DFT results

## BaZn2O3 [Cmc2_1]
r2SCANh results
calculated least direct gap: 3.29 eV
density: 5.90 g/cm³
energy above competing phases: 9 meV/atom